Computed values

Formula, Space group, Case, Theory, Remark, Result
reaction cyclo[C(CH3)(O)CHCHCHCHCH]* → PhMe* + O* on Mo(110), -, -, RPBE//rev-vdW-DF2, -, energy barrier for the surface reaction from the adsorbed initial state 0.21 eV
"bare Si(100), with buckled dimers (p(2×2))", -, "PCl3 adsorbed, 1.18 nm² cell", transition-state theory on HSE06-D3(BJ)//r2SCAN+rVV10, not checked against measurements, Arrhenius desorption activation energy of the intact molecule at 250 °C 1.16 eV; log10 of the molecular desorption rate constant in s⁻¹ at 150 °C 2.9; log10 of the molecular desorption rate constant in s⁻¹ at 250 °C 5.6; log10 of the molecular desorption rate constant in s⁻¹ at 350 °C 7.4; log10 of the molecular desorption rate constant in s⁻¹ at 450 °C 8.7
tetragonal (P42/nmc) ZrO2 with Ga on 12.5% of the cation sites and F on 6.25% of the anion sites, -, "stress-free, one quasi-random Zr28Ga4O60F4 cell", HSE06 on r2SCAN+rVV10 geometries, the same calculation in r2SCAN+rVV10 missed its lab check, "energy difference from the polar Pca2_1 phase, E − E(Pca2_1) -6.5 meV per formula unit"
Gd-doped tetragonal (P42/nmc) HfO2 with Gd on 12.5% of cation sites and compensating vacancies on 3.12% of O sites, -, "in-plane cell vectors of the polar phase's (001) plane scaled by 0% biaxial strain, own orientation of lowest energy, one special quasi-random Hf28Gd4O62 cell", DFT-LDA, "not checked against measurements; the tetragonal cell is distorted, and is tetragonal only on average", average high-frequency dielectric constant ε_∞ 5.05
gas-phase DEA reaction C2F3Br + e⁻ → CF2CBr + F⁻, -, parent molecule: bromotrifluoroethylene, PBE0-D3(BJ)//ωB97X-D3(BJ), not checked against measurements, thermochemical threshold at 0 K 1.69 eV
reduced-density amorphous InGaZnO4 (ρ = 5.53 g cm⁻³), -, "O atom (bonded to 2 Ga and 2 Zn; to 1 In, 2 Ga and 2 Zn without the defect; 3.87 Å from the defect) at an O vacancy (charge 0; the missing O was bonded to 3 In; nearest metals In at 1.8 Å, In at 2.3 Å, In at 2.3 Å, Ga at 3.6 Å and Zn at 3.6 Å)", DFT (r2SCAN), such values missed their lab check; a learned potential made the glass, ¹⁷O quadrupolar coupling constant C_Q 3.24 MHz; η_Q 0.77
"SiH3(NMe2) adsorbed on TiN(111), with a full layer of O in the places of the next N, and H on one O in three", -, "not dissociated, surface concentration 1.08E14 cm-2", vdW-DF2, not checked against measurements; an idealized termination, "adsorption energy, defined as E(adsorbate/surface) − E(surface) − E(free adsorbate) -0.81 eV"
electron-impact ion-pair formation from gas-phase Se(SiH3) giving SiH3⁺ + Se⁻, -, -, r2SCAN-D4//ωB97X-D3(BJ), not checked against measurements, thermochemical threshold at 0 K 9.44 eV
pristine C54 TiSi2(001), -, "O atom (bonded to H and C, and to Ti of the surface) of intact adsorbed MeOH, surface concentration Γ = 0.64 nm⁻²", r2SCAN ΔSCF on r2SCAN+rVV10 geometries, "its lab check passed, but had no case like this; the thin slab distorts; the surface is metastable, as it has a lower form", O 1s XPS peak position on a Fermi-referenced binding-energy scale calibrated with one measured line 534.36 eV
amorphous In-Ga-Zn-O (In:Ga:Zn = 3:1:1), -, "O atom (bonded to 3 In; 2.62 Å from the defect) at interstitial H (charge -1; as H on metal; nearest metals In at 1.9 Å, In at 2.1 Å, In at 2.9 Å, In at 3.2 Å and In at 3.7 Å)", LAK on r2SCAN geometries, "such values missed their lab check; a learned potential made the glass; usually not the lowest form at this charge; includes a lasting rearrangement of the glass; the sign means little, as η is near 1", ¹⁷O quadrupolar coupling constant C_Q -3.89 MHz
gaseous Mo(CO)2(NO), -, name: dicarbonyl(nitrosyl)molybdenum, r2SCAN-D4//ωB97X-D3(BJ), not checked against measurements; the double hybrid and the other functionals disagree, ionization energy without geometry relaxation 7.21 eV; adiabatic electron affinity E_ea 1.72 eV; vertical detachment energy (VDE) of the anion 2.01 eV
amorphous SiO2 with 4.1 OH per nm², -, "reaction O-H* + Hf(NMe2)4 → O-Hf(NMe2)3* + HNMe2 (Hf(NMe2)4 = tetrakis(dimethylamido)hafnium) at a full inhibitor layer of tris(dimethylamino)(methyl)silane (bound by SiMe(NMe2)3 + H* → SiC5H15N2* + C2H7N; 1.4 per nm²), less one molecule per cell,, 1.45 nm² cell", optB88-vdW//r2SCAN+rVV10, not checked against measurements; one patch of a glass that a learned potential made; other bonds change too; the slab has a lower form, "reaction energy with the products still adsorbed, referenced to the separated reactants -3.22 eV; E(separated products) − E(separated reactants) -2.41 eV"
Ga2O3 in the amorphous phase, -, "Ga atom (bonded to 4 O at 1.79 to 1.88 Å), defect-free, melt-quenched sample 1", r2SCAN with semicore states, such values missed their lab check; a learned potential made the glass, NQCC C_Q for Ga-71 -14.9 MHz
hydroxylated monoclinic ZrO2(-111) with 4.5 bridging OH nm⁻², -, "reaction Ru(chd)(CO)3 → RuC9H8O3* (in which its C bonds to the surface's O; Ru(chd)(CO)3 = tricarbonyl(1,3-cyclohexadiene)ruthenium), 1.33 nm² slab cell, gas phase at 10 Pa", transition-state theory on HSE06-D3(BJ)//r2SCAN+rVV10, r2SCAN+rVV10 missed its lab check on sticking probabilities; with estimated vibrations, "log10 of the first-order rate constant for reaction of the adsorbed species, in s⁻¹, at 250 °C 1.7"
an O vacancy with added H near the interface of amorphous Al2O3 on amorphous InGaZnO4, -, 0.2 Å into the amorphous InGaZnO4 from interface 1, HISS, one site in one model; a lower structure may be missing; the passivant doesn't stay bonded at the defect; its depth differs with its charge; not checked against measurements, "energy released on binding a free H atom, with the defect in charge state +2 both before and after 1.35 eV; binding energy E_b referenced to an isolated H atom, positive for a bound state, for the Fermi level at the valence band maximum of amorphous InGaZnO4 6.02 eV; binding energy with respect to atomic H (positive = exothermic binding) at E_F = E_V + E_g/2 of amorphous InGaZnO4 4.25 eV"
CH3CNHC(ads) on Ru(0001), -, -, r2SCAN+rVV10//rev-vdW-DF2, the same calculation in rev-vdW-DF2 missed its lab check, "formation energy E_f with respect to gaseous CH4, NH3 and H2 3.17 eV"
nucleophilic cleavage of the Si–Cl bond in Si(SiH3)3–Cl (a cluster model for Si following a halogen etch) by the F⁻ anion in aqueous media, -, "no further explicit waters, etchant at 1 mol/L, direct path with no adduct", PBE0-D3(BJ)/SMD//B3LYP-D4, "this method missed its lab check; no saddle was found, so a constrained structure stands in for it; with so few waters the separated reactants lie too high, so the etchant seems too reactive", "Gibbs free energy of the transition state (Si–F formation, Si–Cl cleavage) relative to the separated reactants at 25 °C 24.0 kJ/mol"
Ce-substituted polar orthorhombic ZrO2 (12.5% of cation sites) with plane-by-plane dopant filling of adjacent cation planes normal to the Pca2_1 c axis, -, unstrained Zr28Ce4O64 supercell, r2SCAN+rVV10, -, "mean static dielectric constant at fixed strain 28.7; ε_a at fixed strain (static, long axis) 23.6; ε_22(0), electronic plus ionic, at fixed strain 29.0; static dielectric constant along the polar c axis at fixed strain 33.4"
bare Cu(111), -, "Si atom (in Cl5Si2; bonded to 2 Cl and Si, and to 3 Cu of the surface) of reacted Si2Cl6 (split into Cl5Si2 (on Cu) and Cl (on Cu)), coverage 1.14 per nm²", r2SCAN+rVV10, other products may be lower, shortest Si-Cl bond distance 2.11 Å; maximum Si–Cl bond length 2.12 Å; length of the Si–Si bond 2.37 Å; minimum Si–Cu bond distance to the substrate 2.34 Å; max. Si-Cu bond length (adsorbate-substrate) 2.74 Å; z coordinate relative to the highest non-hydrogen atom of the slab without adsorbate 2.0 Å
"aqueous conversion of [Ba(C2H6O7P2)(H2O)6] (distorted capped square antiprismatic, singlet, ligand bound by 1 alcohol OH and 2 phosphoryl O, protonated at coordinated alcohol O and phosphoryl O ×2) to [Ba(C2H6O7P2)(H2O)5] (dodecahedral, singlet, ligand bound by 1 alcohol OH and 2 phosphoryl O, protonated at coordinated alcohol O and phosphoryl O ×2)", -, "balanced by liquid water; ligand, in any protonation state: 1-hydroxyethane-1,1-diphosphonate", PBE0-D3(BJ)/SMD//B3LYP-D4 with no outer waters, not checked against measurements, standard free energy change ΔG° at 25 °C -3.7 kJ/mol
"W (110), bare", -, "(cyclopentadienyl)tris(dimethylamido)zirconium adsorbed, 1.13 nm² surface unit cell", optB88-vdW//r2SCAN+rVV10, not checked against measurements; crowded by its periodic images; the adsorbed molecule has a nearly broken bond, ΔE_ads for the molecularly adsorbed state (negative = stable) -3.39 eV
isolated neutral Pd–Te diatomic system, -, "energy: CM frame, scattering: classical, potential: repulsive part, state: lowest found", scalar-relativistic r2SCAN, not checked against measurements, momentum transfer cross-section σ_mt at a collision energy of 100 eV 5.32 Å²; momentum transfer cross-section σ_mt at a collision energy of 300 eV 3.52 Å²; momentum transfer cross-section σ_mt at a collision energy of 1000 eV 1.98 Å²; momentum transfer cross-section σ_mt at a collision energy of 3000 eV 1.08 Å²
oxidative addition IrCl(CO)2(g) + SiH2Cl2(g) → Ir(SiH2Cl)Cl2(CO)2(g), -, -, r2SCAN-D4//ωB97X-D3(BJ), the same calculation in ωB97M-V missed its lab check on transition metals' reaction enthalpies, ΔH of reaction at 298 K -79.3 kJ/mol
amorphous Al2O3 surface with an OH density of 7.2 nm⁻², -, "reaction O-H* + HfI4 → O-HfI3* + HI, 1.11 nm² slab cell, gas phase at 10 Pa", transition-state theory on r2SCAN+rVV10, this method missed its lab check on sticking probabilities; a higher saddle may lie on the way; a lower path may exist; includes a surface proton's move; one patch of a glass that a learned potential made; other bonds change too; the slab has a lower form, "Arrhenius activation energy E_a with the adsorbed state as initial state, T = 250 °C 0.76 eV; log10 of the first-order pre-exponential factor for reaction of the adsorbed species in s⁻¹ at 250 °C 12.5; log10 of the first-order rate constant for reaction of the adsorbed species, in s⁻¹, at 250 °C 5.2"
gaseous Mo(OH)3, -, name: trihydroxomolybdenum, B2GP-PLYP-D3(BJ)//ωB97X-D3(BJ), "the doublet is spin-contaminated, so the true gap may differ much", electronic energy difference E(doublet) − E(quartet) 0.62 eV
periclase (MgO), -, "diffusion of interstitial aluminum, path: the lowest for long-range travel, charge +3", DFT (PBEsol), not checked against measurements, "ΔP_min, lowest principal value of the transition-state elastic dipole tensor less the orientational average of the ground-state one (P > 0 for expansion) -1.7 eV; intermediate principal value of the saddle-point elastic dipole tensor relative to the orientation-averaged ground state (positive = expansive) 1.0 eV; maximum eigenvalue of the elastic dipole difference P_saddle − ⟨P_gs⟩, with ⟨ ⟩ the average over orientations (positive = expansive) 1.0 eV"
diamond-cubic Ge, Fd-3m, "Zn on Ge's site, charge -2", hybrid DFT (HSE06), -, isotropic on-site force constant of Zn 8.7 eV/Å²
Sc-substituted wurtzite GaN (33.3% cation-site substitution), -, "(0001) layer biaxially strained by +2%, one quasi-random Ga32Sc16N48 structure, one polar domain", r2SCAN+rVV10, not checked against measurements, "e33 2.47 C/m²; e31 -0.46 C/m²; e15 -0.15 C/m²; effective thin-film piezoelectric coefficient e31,f -2.00 C/m²"
otherwise H-passivated 4H-SiC(000-1) surface with bilayer-high steps, -, "reaction SiH3* + H* → SiH2* + H2(g) (elimination from an adsorbed fragment; the group's H leaves with the other site's H) at an atom of a step's edge and the lower terrace's nearest (Si-SiH3 and C-H), surface cell area 2.62 nm²", transition-state theory on ωB97M-V//r2SCAN+rVV10 with a CCSD(T) cluster correction, not checked against measurements, "log k (base 10, s⁻¹), 1100 °C 0.6; log k (base 10, s⁻¹), 1350 °C 2.5; log k (base 10, s⁻¹), 1600 °C 3.9"
cubic InP, F-43m, cobalt interstitial, r2SCAN+rVV10, -, "net atomic charge of Co from Bader analysis, defect charge state +2 0.63 e; net atomic charge of Co from Bader analysis, defect charge state +1 0.38 e"
ligand-exchange intermediate for TaCl5(g) + AlH3(g) → TaHCl4(g) + AlH2Cl(g), -, "total spin 0, having both the existing and the new bonds", ωB97X-D3(BJ), -, scissile Ta–Cl bond distance 2.55 Å; Mayer bond order of the Ta–Cl bond broken in the reaction 0.54; scissile Al–H bond distance 1.71 Å; Mayer bond order of the Al–H bond broken in the reaction 0.39; Ta–H distance (bond formed in the reaction) 1.89 Å; Mayer bond order of the Ta–H bond formed in the reaction 0.51
organosilicate glass (SiCOH) with one methyl group to each Si (modelled as Si22C22O33H66), -, "one HCl molecule, at one cell's bottleneck, centred 1.44 Å from the nearest atom of the undisturbed glass, closest contact H to O 1.96 Å, at the transition state", r2SCAN+rVV10, "the glass is a bond-switching model; a lower path may be missing; the top is approximate, as no saddle converged", molecular Bader charge -0.01 e; molecular bond length 1.301 Å; maximum atomic displacement of the glass 1.32 Å; E_strain (glass) 0.37 eV